Simulation summary

Li-Na-Ga compound Li₂NaGa₂ (I4/mmm, No. 139)
functional: RPBE
DOS near EF (about ±0.2 eV): 0.430 states/eV per atom

ordered Sn₀.₅Ge₀.₅STe₀.₅Se₀.₅, 2D slab, +3% in-plane uniaxial strain perpendicular to the shortest lattice vector, other dimensions fixed
functional: DFT-PBE
remark: doubtful
DOS near EF (about ±0.2 eV): 0.256 states/eV per atom